ordered Cd₀.₄Zn₀.₆S₀.₄Te₀.₆ (R3m, No. 160), -2% equibiaxial strain in (0001) / HSE06 / strain perpendicular to the (0001) plane 1.358 %
MgLa2SiO6 (R-3), -2.4% biaxial strain in the (0001) plane / HSE06 / strain perpendicular to the (0001) plane 1.434 %
TiSn₃SSe₇ (P3m1, No. 156), +1.5% equibiaxial strain in (0001) / HSE06+D3 / strain perpendicular to the (0001) plane -1.058 %
SrNb₂O₆ (P-31m, No. 162), -2.4% equibiaxial strain in (0001) / HSE06 / strain perpendicular to the (0001) plane 2.477 %
IrAg2CuAl4 (P3m1), +1.5% biaxial strain in the (0001) plane / r2SCAN / strain perpendicular to the (0001) plane -1.105 %
Al2B3P4As (R3m), -1% biaxial strain in the (0001) plane / r2SCAN / strain perpendicular to the (0001) plane 0.331 %
ordered Nb₂In₀.₅Ga₀.₅C (P-6m2, No. 187), -2.4% equibiaxial strain in (0001) / r2SCAN / strain perpendicular to the (0001) plane 2.109 %
UPt2Sn (P63/mmc), +0.8% biaxial strain in the (0001) plane / PBEsol / strain perpendicular to the (0001) plane -1.217 %
Mg₂LaAs₂ (P-3m1, No. 164), +3% equibiaxial strain in (0001) / r2SCAN / strain perpendicular to the (0001) plane -2.319 %
YZnAl (P6₃/mmc, No. 194), -3.6% equibiaxial strain in (0001) / r2SCAN / strain perpendicular to the (0001) plane 3.892 %
SrCuTeO6 (P-31c), +2.4% biaxial strain in the (0001) plane / r2SCAN / strain perpendicular to the (0001) plane -2.268 %
ZrPt₄S₇Se₃ (P3m1, No. 156), +0.8% equibiaxial strain in (0001) / r2SCAN+rVV10 / strain perpendicular to the (0001) plane -1.253 %